Simulation summary

Q: What does PBEsol give for monoclinic W₃SiGe₅ (C2) (sheared by +5.4% between the [001] and [010] axes)?
A: The softest optical mode frequency at q = 0 (negative if unstable) is 109.4 1/cm.

Q: What does PET-MAD-S 1.6 (machine-learned potential) give for cubic Cs₂NaCdF₆ (Fm3̄m) (ε_biax = +2.4% in the (001) plane)?
A: The softest optical mode frequency at q = 0 (negative if unstable) is 64.91 1/cm.

Task: estimate the B3PW91 result for cubic perovskite BaSiO3 (Pm-3m).
Answer: softest optical mode frequency at q = 0 (negative if unstable) -101.2 1/cm

Q: What does PBEsol give for cubic ScZrF₆ (Fm3̄m)?
A: The softest optical mode frequency at q = 0 (negative if unstable) is 61.09 1/cm.

Task: estimate the HSE06 result for tetragonal Ti₂W (I4/mmm) (ε_biax = +1.5% in the (001) plane).
Answer: softest optical mode frequency at q = 0 (negative if unstable) 132.4 1/cm

Q: What does PBEsol give for rhombohedral CdMg₃O₄ (R3̄m)?
A: The softest optical mode frequency at q = 0 (negative if unstable) is 107.4 1/cm.

Task: estimate the vdW-DF-C09 result for rhombohedral NaGaSe₂ (R3̄m).
Answer: softest optical mode frequency at q = 0 (negative if unstable) 84.77 1/cm

Q: What does PBEsol give for tetragonal ZrTaRh₂ (P4/mmm)?
A: The softest optical mode frequency at q = 0 (negative if unstable) is 99.85 1/cm.

Q: What does PBEsol give for rhombohedral CdZn₄S₃Te₂ (R3m) (under 1 GPa pressure)?
A: The softest optical mode frequency at q = 0 (negative if unstable) is 26.55 1/cm.

Task: estimate the PBEsol result for tetragonal RuNiGe₂ (P4/mmm).
Answer: softest optical mode frequency at q = 0 (negative if unstable) 104.5 1/cm

Task: estimate the PET-OMAD-S (machine-learned potential) result for monoclinic PTeS (C2/m).
Answer: softest optical mode frequency at q = 0 (negative if unstable) -87.14 1/cm

Q: What does r2SCAN give for SiGe (Pmma)?
A: The softest optical mode frequency at q = 0 (negative if unstable) is 108.6 1/cm, the orientation-averaged phonon thermal conductivity at 300 K is 67.21 W/mK and the κl,avg (300 K, no isotope scattering) is 78.50 W/mK.

Task: estimate the PET-OMat-S (machine-learned potential) result for TaCr2 (Fd-3m) (+0.75% biaxial strain in the (111) plane).
Answer: softest optical mode frequency at q = 0 (negative if unstable) 148.4 1/cm

Q: What does r2SCAN give for hexagonal BaCaOSe (P6₃mc) (keeping the BaCaOS lattice)?
A: The softest optical mode frequency at q = 0 (negative if unstable) is 50.84 1/cm, the one-third of the trace of the high-frequency dielectric tensor is 3.961, the long-wavelength refractive index n∞ averaged over polarisation directions is 1.990 and the signed birefringence (nε − nω) is -0.013.

Q: What does SevenNet-l3i5 (machine-learned potential) give for Ti2Cr (Cmcm) (-1.5% biaxial strain in the (001) plane, other dimensions held)?
A: The softest optical mode frequency at q = 0 (negative if unstable) is 117.7 1/cm.

Task: estimate the PET-OMAD-S (machine-learned potential) result for CdZnSc4O8 (F-43m).
Answer: softest optical mode frequency at q = 0 (negative if unstable) 114.4 1/cm, orientation-averaged phonon thermal conductivity at 300 K 8.535 W/mK and κl,avg (300 K, no isotope scattering) 8.618 W/mK

Q: What does PBEsol give for monoclinic AuAg₂ (C2/m) (-2.25% biaxial strain parallel to (001), zero out-of-plane strain)?
A: The softest optical mode frequency at q = 0 (negative if unstable) is 56.24 1/cm.

Q: What does PET-OMat-S (machine-learned potential) give for LaCoO3 (Imma)?
A: The softest optical mode frequency at q = 0 (negative if unstable) is 71.90 1/cm.

Q: What does PET-MAD-S 1.6+D3(BJ) (machine-learned potential) give for CdZn3Se2Te2 (Cm) (+3.6% biaxial strain in the (001) plane, other dimensions held)?
A: The softest optical mode frequency at q = 0 (negative if unstable) is 43.89 1/cm.

Task: estimate the MACE-MPA-0 (machine-learned potential) result for rhombohedral NaScBi₂O₆ (R3).
Answer: softest optical mode frequency at q = 0 (negative if unstable) 106.8 1/cm

Task: estimate the HSE06 result for monoclinic KCuH₂ (C2/m).
Answer: softest optical mode frequency at q = 0 (negative if unstable) 56.95 1/cm

Q: What does PBEsol give for hexagonal calcium telluride (CaTe) (P6₃/mmc) (at 1.5 GPa, starting from the NiAs-type structure)?
A: The softest optical mode frequency at q = 0 (negative if unstable) is 89.39 1/cm, the one-third of the trace of the high-frequency dielectric tensor is 6.970, the long-wavelength refractive index n∞ averaged over polarisation directions is 2.640 and the signed birefringence (nε − nω) is -0.003.

Task: estimate the r2SCAN result for tetragonal HgZrPd (P4/nmm).
Answer: softest optical mode frequency at q = 0 (negative if unstable) 50.78 1/cm

Task: estimate the PET-MAD-S 1.6 (machine-learned potential) result for hexagonal Ni₃In₂Ge (P6/mmm) (ε_biax = -1.6% in the (112̄0) plane).
Answer: softest optical mode frequency at q = 0 (negative if unstable) 56.12 1/cm